Calculated properties

1. InCsBr3 [P-1]: DFT-PBEsol Debye temperature from elastic wave velocities 96.02 K
2. ordered In0.25Al0.75P0.75As0.25 [Pm]: DFT-HSE06 Debye temperature from elastic wave velocities 425.1 K
3. ordered In0.4Ga0.6P0.2As0.8 [Imm2]: DFT-PBEsol Debye temperature from elastic wave velocities 300.8 K
4. Zn2CaRb2SeS3 [Cm]: DFT-HSE06 Debye temperature from elastic wave velocities 243.0 K
5. NaCu3ZrTeSeS2 [Cm]: DFT-r2SCAN Debye temperature from elastic wave velocities 250.4 K
6. HgAl2Te2Se2 [P1]: DFT-PBEsol Debye temperature from elastic wave velocities 195.5 K
7. YCaSeS [R3m]: DFT-PBEsol Debye temperature from elastic wave velocities 380.6 K
8. CdLi2SiTeSe3 [Cm]: DFT-HSE06 Debye temperature from elastic wave velocities 219.9 K